Computed values

## Ca₂ZrTiGe₂O₁₀ (space group P1̄)
G0W0 with the Bethe-Salpeter equation (from r²SCAN) results
remark: estimated for the indirect exciton, with the direct one at 4.20 eV
calculated optical gap by G0W0 and the Bethe-Salpeter equation: 4.11 eV

## rubidium indium molybdenum oxide (RbInMo₂O₈) (space group P3̄m1)
G0W0 with the Bethe-Salpeter equation (from r²SCAN) results
calculated optical gap by G0W0 and the Bethe-Salpeter equation: 4.44 eV
energy of the lowest direct exciton by G0W0 and the Bethe-Salpeter equation: 4.45 eV
calculated binding energy of the exciton that the optical gap counts: 2.50 eV

## BaSiO3 (space group P-1)
G0W0 with the Bethe-Salpeter equation (from r²SCAN) results
calculated optical gap by G0W0 and the Bethe-Salpeter equation: 6.45 eV
energy of the lowest direct exciton by G0W0 and the Bethe-Salpeter equation: 6.45 eV
calculated binding energy of the exciton that the optical gap counts: 0.70 eV